Crystal & Symmetry & Theory & Result \\
\hline
Cs4GaB3Se12 & P1 & DFT (PBE) & mass density 4.111 g/cm^3; average nearest-neighbor distance 2.454 Å; a-axis lattice constant 6.442 Å; lattice parameter b 7.809 Å; lattice constant c 13.17 Å; average distance between B and its 4 nearest neighbours 2.079 Å \\
Fe$_{3}$CoB$_{4}$ & Pmn2$_{1}$ & DFT (PBEsol) & mass density 7.283 g/cm^3; average nearest-neighbor distance 1.951 Å; a-axis lattice constant 2.963 Å; lattice parameter b 10.55 Å; lattice constant c 3.933 Å; average distance between Co and its 7 nearest neighbours 2.097 Å \\
SrBiSbO$_{6}$ & P312 & DFT (PBEsol) & mass density 6.209 g/cm^3; average nearest-neighbor distance 2.083 Å; a-axis lattice constant 5.445 Å; lattice constant c 5.357 Å; average distance between Bi and its 6 nearest neighbours 2.118 Å; average distance between Sb and its 6 nearest neighbours 2.011 Å \\
L12 AgPd$_{3}$ & - & DFT (PBEsol) & mass density 11.83 g/cm^3; average nearest-neighbor distance 2.768 Å; a-axis lattice constant 3.914 Å; average distance between Ag and its 12 nearest neighbours 2.768 Å; average distance between Pd and its 12 nearest neighbours 2.768 Å \\
Na$_{4}$SiGeSO$_{5}$ & Cm & DFT (PBE) & mass density 2.663 g/cm^3; average nearest-neighbor distance 1.930 Å; a-axis lattice constant 6.419 Å; lattice parameter b 10.63 Å; lattice constant c 5.582 Å; β (conventional cell) 94.11 degrees \\
LaNd$_{3}$Zr$_{4}$O$_{14}$ & R$\bar{3}$m & DFT (PBEsol) & mass density 6.413 g/cm^3; average nearest-neighbor distance 2.144 Å; a-axis lattice constant 7.510 Å; lattice constant c 18.45 Å; average distance between Nd and its 8 nearest neighbours 2.495 Å; average distance between La and its 8 nearest neighbours 2.516 Å \\
In$_{4}$AlAs$_{2}$P$_{2}$Sb & C2 & DFT (PBEsol) & mass density 5.068 g/cm^3; average nearest-neighbor distance 2.512 Å; a-axis lattice constant 13.34 Å; lattice parameter b 5.996 Å; lattice constant c 9.464 Å; β (conventional cell) 134.8 degrees \\
NaLiTi$_{2}$O$_{4}$ & C2/m & DFT (PBE) & mass density 3.912 g/cm^3; average nearest-neighbor distance 2.099 Å; a-axis lattice constant 10.71 Å; lattice parameter b 2.958 Å; lattice constant c 5.140 Å; β (conventional cell) 98.66 degrees \\